First-principles data

According to PET-OMat-S (machine-learned potential), Ti3RePd2 in P4/mmm has a bulk modulus of 164 GPa.

According to PET-MAD-S 1.6 (machine-learned potential), CaAgCuSi2 in I-4m2 (at 1.5 GPa) (remark: without LO-TO splitting) has a highest zone-center phonon of 438 cm⁻¹.